gas-phase reaction Sn(hmds)2 + HF → SnF(hmds) + SiMe3(NHSiMe3), hmds: bis(trimethylsilyl)amido by ωB97M-V//PBE0-D3(BJ) (remark: not checked against measurements) -> ΔrH(298 K) -78.6 kJ/mol, reaction Gibbs free energy at 298 K and 1 bar -104 kJ/mol, reaction Gibbs free energy at 500 K and 1 bar -123 kJ/mol, reaction Gibbs free energy at 700 K and 1 bar -141 kJ/mol
zb-AlN:Sc with Sc on 16.7% of cation sites, cell and ions relaxed to zero stress, single Al₄₀Sc₈N₄₈ SQS cell by PBEsol (remark: not checked against measurements) -> energy relative to the wurtzite-type (B4) structure 87.1 meV per formula unit
Si–N bond cleavage in Si(NH₂)₂F-NH₂ (silicon nitride cluster model) via acid hydrolysis with aqueous H₃O⁺, 3 additional explicit H₂O, etchant at 1 mol L⁻¹, alternative pathway (associative) rather than the lowest found by r2SCAN-D4/SMD//B3LYP-D4 (remark: this method missed its lab check; ωB97M-V's Si-N barriers are far below those from measured etch rates) -> free energy of activation ΔG_act (25 °C, max. rise from reactants or any prior minimum) 52.5 kJ/mol
isolated slab with 8 metal-atom layers built from bulk P42/nmc ZrO₂ in the (100) orientation, indexed to lattice parameters 3.6, 3.6 and 5.2 Å, peroxo groups on both faces, from 1 added O per 37 Å² cell on each by r2SCAN+rVV10 (remark: not checked against measurements; it may have no barrier to the lower form; only metastable) -> average Bader charge per cation in cation layer 1 from each surface, both sides averaged 2.61 e, average Bader charge per cation in cation layer 2 from each surface, both sides averaged 2.66 e, average Bader charge per cation in cation layer 3 from each surface, both sides averaged 2.69 e, average Bader charge per cation in cation layer 4 from each surface, both sides averaged 2.69 e
gas-phase electron–SiHBrI collision process yielding the SiHBr⁺ fragment ion, a neutral I atom and 2 free electrons by PBE0-D3(BJ)//ωB97X-D3(BJ) (remark: not checked against measurements) -> minimum energy thermochemically required for the reaction at 0 K 11.00 eV
organosilica glass (SiCOH) with Si:CH3 = 3:1 (model composition Si₃₀C₁₀O₅₅H₃₀), one triplet O2 molecule, diffusion bottleneck in a single cell, its center 1.77 Å from the closest atom of the guest-free glass, closest contact d(O–H) = 2.37 Å by transition-state theory on r2SCAN+rVV10 (remark: not checked against measurements; the glass is a bond-switching model; the search can miss sites where the gas takes an electron or reacts; uncertain by an order of magnitude or more; a real film may be far more permeable) -> log10 of that cell's dilute-gas permeability in mol/(m s Pa) at 25 °C -18.9, log10 of that cell's dilute-gas permeability in mol/(m s Pa) at 200 °C -17.4, log10 of that cell's dilute-gas permeability in mol/(m s Pa) at 400 °C -16.5
diffusion of Ag through the fcc Cu lattice by RPBE (remark: the same calculation in r2SCAN missed its lab check) -> energy difference between substitutional Ag and the most stable state of Ag there 0.00 eV, relative stability of the Ag_Cu–V_Cu pair (energy above the most stable Ag state there) 0.87 eV
gas-phase reaction SnCl3(NiPr2) → SnHCl3 + iPrN=CMe2 by r2SCAN-D4//PBE0-D3(BJ) (remark: not checked against measurements) -> ΔrH(298 K) 74.3 kJ/mol
vacuum-separated Hf₀.₅Zr₀.₅O₂ (001) slab containing 6 cation planes and constructed from the non-centrosymmetric orthorhombic structure (space group Pca2_1), polar axis along c, alternating Hf and Zr planes, 4 H₂O adsorbed on each surface and 1 H⁺ transferred from the positive to the negative surface per 26 Å² cell by LDA on r2SCAN+rVV10 geometries (remark: not checked against measurements; rough, as the bare film leaves this phase) -> E_ads(H₂O) per cell vs. the bare slab (negative = favourable) -12.148 eV
amorphous SiO₂ film surface with an areal OH density of 4.1/nm², reaction O-H* + MoCl5 → O-MoCl4* + HCl at a full inhibitor layer of (dimethylamino)trimethylsilane (bound by SiMe3(NMe2) + H* → SiC3H9* + C2H7N; 2.8 per nm²), less one molecule per cell,, 1.45 nm² supercell by r2SCAN+rVV10 (remark: not checked against measurements; one patch of a glass that a learned potential made; the slab has a lower form) -> TS energy relative to separated reactants 0.18 eV, surface reaction barrier starting from the adsorbed state 0.84 eV, ETS(inhibited) − ETS(uninhibited), each at its best site 0.59 eV, E(separated products) − E(separated reactants) 0.12 eV
a 6-atom Ta cluster on Mo(110), lowest heaped or upright form by r2SCAN+rVV10 -> min. d(Ta–Ta), intracluster 2.65 Å, nearest-neighbor distance to a surface Mo atom 2.58 Å, Bader net charge on the supported cluster (positive = electron-deficient) 0.97 e, cluster-projected net spin moment, Hirshfeld scheme 0.0 μ_B, E_adh (vs. isolated cluster at its as-adsorbed geometry, positive if bound) 23.25 eV
aqueous conversion of [WO(HO2)(O2)2(H2O)]⁻ (distorted pentagonal bipyramidal, singlet, ligand bound by 5 O, protonated at O) to [WO(H2O2)(O2)2(OH)]⁻ (pentagonal bipyramidal, singlet, ligand bound by 4 O and 1 OH, protonated at O and coordinated O), balanced by liquid water; ligand, in any protonation state: peroxide by ωB97M-V/SMD//B3LYP-D4 with no outer waters (remark: not checked against measurements; a structure keeps a stray imaginary mode) -> standard Gibbs energy difference (products − reactants) at 25 °C 2.4 kJ/mol
gas-phase reaction ScEt3 → ScEt2 + Et by ωB97M(2)//PBE0-D3(BJ) (remark: not checked against measurements) -> ΔH_diss(298 K) of the bond 284.6 kJ/mol
SiGe (F-43m) with a substitutional thallium concentration of 1.5×10²¹ cm⁻³ (6.25% of the germanium sublattice), ordered alloy, neutral dopants in a periodic supercell, undoped r2SCAN lattice parameters, without SOC by r2SCAN (remark: not checked against measurements) -> energy of the L valley above the CBM (undoped) 0.421 eV, doping-induced change in the conduction valley offset EL − Ec 0.038 eV
hexagonal rhenium (P6₃/mmc), interstitial H (Hᵢ) diffusion by r2SCAN (remark: this method missed its lab check on activation energies) -> classical energy barrier to three-dimensional migration (no ZPE) 0.72 eV, ZPE-corrected migration barrier for 3D diffusion 0.79 eV
TiN(100) (clean surface), intact adsorbed GaMe3, adsorbed at a surface density of 0.86 × 10¹⁴ per cm² by r2SCAN on r2SCAN+rVV10 geometries -> Φ_(surface+adsorbate) 2.94 eV